| formula | space group | case | theory | remark | result |
|---|---|---|---|---|---|
| rhombohedral Si7Ge2Sn5 | R3m | biaxially strained by -2.4% in the (10-10) plane, cell otherwise fixed | DFT-PBEsol | - | strain energy 15.59 meV/atom; average in-plane stress (tensile positive) -4.221 GPa |
| triclinic C23H12F3NO6Se4 | P-1 | - | rVV10 | doubtful | me* 5.51 mₑ |